Crystal & Case & Functional & Remark & Potential energy (relative to the slab at rest and the projectile far away) [eV] \\
\hline
a-SiO$_2$ with an areal Si-CH$_3$ density of 4.1 per nm² & one impact of a neutral 25 eV Xe atom, incident along the normal, on a line that passes 0.98 Å from H 1.2 Å above the top and 1.54 Å from H 1.4 Å above the top, slab at 0 K, at the moment of the greatest force on the projectile & r2SCAN & not checked against measurements; one trajectory, not a mean; a learned potential made the glass & 6.43 \\